Calculated properties

Q: What does DFT-HSE06 give for a (110) slab of tetragonal IrCo2Al (No. 123) (5.5 Å thick film)?
A: The magnetic moment per atom is 1.15 μB per atom.

Q: What does DFT-PBEsol give for a (110) surface slab of Fe4CoAl (~8 Å thick, outermost Al replaced by Sn)?
A: The magnetic moment per atom is 1.81 μB per atom.

Q: What does DFT-r2SCAN give for a (100) slab of tetragonal FeCoPt4Ni2 (No. 139) (5.7 Å thick film)?
A: The magnetic moment per atom is 1.14 μB per atom.

Task: estimate the DFT-PBEsol result for a (101) film of RuCo4Al5 (about 11 Å thick ({510} on the underlying cubic axes), with Cu for the outermost Al).
Answer: magnetic moment per atom 0.18 μB per atom

Task: estimate the DFT-HSE06 result for Fe2AgS3 (P21/c).
Answer: magnetic moment per atom 1.00 μB per atom

Q: What does DFT-r2SCAN give for a (100) slab of orthorhombic Mn5Ge (No. 65) (7.4 Å thick film) (remark: doubtful)?
A: The magnetic moment per atom is 1.70 μB per atom.

Task: estimate the DFT (LDA) result for orthorhombic Co2Pt2NiAl5 (No. 38).
Answer: magnetic moment per atom 0.01 μB per atom

Task: estimate the BEEF-vdW result for a (001) slab of wolframite-type NiMoO4 (No. 13) (9.7 Å thick film) (remark: not the ground state).
Answer: magnetic moment per atom 0.33 μB per atom

Task: estimate the DFT-PBEsol result for a (001) film of Fe4Zn3 (about 10 Å thick ({100} on the underlying cubic axes), with Ag for the outermost Zn).
Answer: magnetic moment per atom 1.36 μB per atom

Task: estimate the SCAN+rVV10 result for tetragonal MoFeRhNi (No. 119).
Answer: magnetic moment per atom 0.64 μB per atom

Q: What does DFT-PBEsol give for monoclinic Ni8CuAu (No. 12) (remark: doubtful: it relaxed to a cell whose proportions differ from the given one's by over 8%)?
A: The magnetic moment per atom is 0.44 μB per atom.

Task: estimate the DFT-r2SCAN result for a (10-10) surface slab of FeGa2Al6 (≈12-Å-thick layer with the outermost Al substituted by Tl, indices in the ordered crystal's lattice basis).
Answer: magnetic moment per atom 0.10 μB per atom

Task: estimate the BEEF-vdW result for a (110) slab of Heusler NbCo2Ga (8.3 Å thick film).
Answer: magnetic moment per atom 0.12 μB per atom

Q: What does HISS give for BaCuCrAs2 (I-4m2)?
A: The magnetic moment per atom is 0.60 μB per atom.

Q: What does DFT-PBEsol give for tetragonal CrNi5 (No. 123) (remark: doubtful)?
A: The magnetic moment per atom is 0.34 μB per atom.

Q: What does DFT-r2SCAN give for a (110) slab of orthorhombic MnCoO4 (No. 74) (8.0 Å thick film) (remark: doubtful)?
A: The magnetic moment per atom is 0.67 μB per atom.

Q: What does HISS give for monoclinic Mn2CoBi3S6 (No. 12)?
A: The magnetic moment per atom is 0.70 μB per atom.

Q: What does r²SCAN+D3(BJ)-ATM give for the (100) surface of Ti2VGe2 (P4/mbm) (13.1 Å film)?
A: The magnetic moment per atom is 0.37 μB per atom.

Task: estimate the DFT-PBEsol result for a (010) slab of orthorhombic Fe5Ir (No. 65) (13.0 Å thick film).
Answer: magnetic moment per atom 2.30 μB per atom

Q: What does r²SCAN+D3(BJ)-ATM give for tetragonal TaTi2O6 (No. 136)?
A: The magnetic moment per atom is 0.11 μB per atom.

Task: estimate the DFT-r2SCAN result for a (110) slab of tetragonal Hf2MnRh (No. 123) (11.2 Å thick film).
Answer: magnetic moment per atom 0.31 μB per atom

Q: What does DFT-PBEsol give for a (010) slab of orthorhombic GdSi (No. 62) (5.8 Å thick film)?
A: The magnetic moment per atom is 3.68 μB per atom.

Q: What does DFT-r2SCAN give for a nanosheet of monoclinic VSn2PtS8 (No. 8) (2 ML)?
A: The magnetic moment per atom is 0.08 μB per atom.

Task: estimate the DFT (LDA) result for Fe6NiPtB8 (C2).
Answer: magnetic moment per atom 0.41 μB per atom